According to r²SCAN+rVV10, MoV2O8 (#11) has a calculated electronic band gap of 1.6 eV. At the HSE06 level, HgTl2Se2 (#12) shows a calculated electronic band gap of 1.1 eV. According to HSE06, Au2AsPO6 (Cm) has a calculated electronic band gap of 2.7 eV. At the GW (G0W0 from r²SCAN) level, NdBr2F (#194) (remark: 4f levels left out) shows a calculated electronic band gap of 6.4 eV. According to r²SCAN+U, NiU3O10 (P-1) has a calculated electronic band gap of 2.1 eV. At the r²SCAN+rVV10 level, Hf2CO2 (#164) shows a calculated electronic band gap of 1.1 eV. At the r2SCAN level, Ba2Au(PO4)2 (C2/m) shows a calculated electronic band gap of 1.0 eV. According to r²SCANh, Sr2BiFeO6 (Fm-3m) has a calculated electronic band gap of 1.4 eV. According to HSE06, Na2CsH3 (#71) has a calculated electronic band gap of 3.9 eV. According to HSEsol, InAl2AsP2 (Cmc21) has a calculated electronic band gap of 2.2 eV. According to HSE06, SnZrSe4 (#44) has a calculated electronic band gap of 0.5 eV. At the HSE06 level, Ge9As2Te9 (#160) shows a calculated electronic band gap of 0.0 eV. According to HSE06, HfAg2K2Te4 (#21) has a calculated electronic band gap of 2.0 eV. According to HSEsol, K3Rb3Se4Cl2 (#189) has a calculated electronic band gap of 1.8 eV. According to r2SCAN, RuMgNa2H6 (#225) has a calculated electronic band gap of 1.6 eV. According to r2SCAN, TlCN (#160) has a calculated electronic band gap of 2.8 eV. At the HSEsol level, Cu2BaTl2Se5 (#17) shows a calculated electronic band gap of 0.4 eV. At the r2SCAN level, CdCuO2 (#11) shows a calculated electronic band gap of 0.6 eV. According to r²SCAN+rVV10, NiPCl8 (F-43m) has a calculated electronic band gap of 1.4 eV. At the HSE06 level, PbSe (#221) shows a calculated electronic band gap of 0.0 eV. Experiment gives PbSe (cubic, Fm-3m) a band gap of 0.28 eV. According to HSE06, LuYAg2Se4 (R-3m) has a calculated electronic band gap of 2.4 eV. At the r2SCAN level, Li4SiS4 (#15) shows a calculated electronic band gap of 3.8 eV. According to DD-r²SCANH with spin-orbit coupling, SrCuTeF (P4/nmm) has a calculated electronic band gap of 2.7 eV. According to r2SCAN, TiFeCoSn (R-3m) has a calculated electronic band gap of 0.0 eV.